Computed values

| Crystal | Symmetry | Case | Method | Remark | Result |
|---|---|---|---|---|---|
| (2×2)-O/Ru(0001) (0.25 ML, hcp hollow) | - | surface Ru atom (bonded to O and 9 Ru, and to N of the adsorbate; 1.1 Å below the adsorbate-free surface's top heavy atom; one of 2 alike) beside intact adsorbed benzotriazole, coverage 0.99 per nm² | PBEsol ΔSCF on r2SCAN+rVV10 geometries | its lab check passed, but had no case like this | Ru 3d5/2 binding energy (referenced to the Fermi level, calibrated to one measured line) 280.07 eV; ruthenium 3d5/2 core-electron binding energy shift (ΔCEBE) from the same level in the substrate 0.08 eV |
| W native oxide, modeled as a-WO<sub>3</sub> with 4.1 OH/nm² | - | bis(cyclopentadienyl)dimethylhafnium adsorbed, 1.46 nm² cell | r2SCAN+rVV10 | one patch of a glass that a learned potential made | nearest-neighbor distance from the molecule's C to surface H 2.06 Å; net Bader charge of the adsorbed molecule 0.07 e |
| gas-phase dissociative ionization e⁻ + ZnMe2(PH3) → ZnMe2 + PH3⁺ + 2 e⁻ | - | - | ωB97M-V//ωB97X-D3(BJ) | not checked against measurements | thermochemical threshold at 0 K 9.89 eV |
| 6-atom Au cluster on bare β-Mo<sub>2</sub>N(001) | - | lowest form found, unreacted with the surface | PBEsol | the same calculation in r2SCAN+rVV10 missed its lab check; the flat form isn't level | binding energy per atom relative to isolated adatoms (positive = bound) -0.09 eV; E_(N−1) + E<sub>1</sub> − E<sub>N</sub> (adsorbed clusters and isolated adatom) -0.65 eV; formation energy per atom with respect to bulk metal -0.15 eV; E<sub>b</sub>/n relative to isolated gas-phase atoms (positive = bound) 3.88 eV; dissociation energy into adsorbed 4-atom and 2-atom clusters 1.63 eV; dissociation energy into adsorbed 3-atom and 3-atom clusters 0.65 eV |
| rhombohedral perovskite LaAlO<sub>3</sub> | - | H<sub>i</sub>, in the growth that favours it most, with chemical potentials relative to the elements of -0.71 eV for H | r2SCAN with HSE06 band edges | a lower state may be missing; not checked against measurements | E<sub>form</sub> at the VBM (q = +1) -0.86 eV; E<sub>form</sub> at the VBM (q = -1) 7.56 eV; formation energy (E<sub>F</sub> = E<sub>g</sub>/2) 1.80 eV |
| the reaction cyclo[C(CHC)CCHCHCH]* + O* → cyclo[C(CHC)CCCHCH]* + OH* on Rh(211) | - | - | optB88-vdW//rev-vdW-DF2 | not checked against measurements | Δ<sub>r</sub>E for separately adsorbed species 0.03 eV |
| sodium zinc antimonide NaZnSb | #129 | r2SCAN structure | r2SCAN with spin–orbit coupling + Boltzmann transport with a constant mean free path | the same calculation in r2SCAN missed its lab check; its Fermi surface is small, so slight doping could change this greatly; it has a gap, or nearly one, in some functional, so may be no metal; so anisotropic that a polycrystal's value can lie far from the mean | low-field Hall coefficient R<sub>0</sub> for H ∥ a at T = 295 K 193 ×10⁻¹⁰ m³/C; ordinary Hall resistivity per unit field ρ<sub>H</sub>/B at 295 K for weak B along c (negative for electron-like conduction) -47.7 ×10⁻¹⁰ m³/C; orientationally averaged weak-field ordinary Hall coefficient at 295 K 113 ×10⁻¹⁰ m³/C |
| an O vacancy holding one H in amorphous In-Ga oxide (In:Ga = 2:1) | - | - | HSE06 | a learned potential made the glass; not checked against measurements; leaves out levels buried in the valence band; some of its traps are shallow in r2SCAN, and may ionise in a larger cell | SD over sites of the filled KS defect level, q = -1 0.38 eV |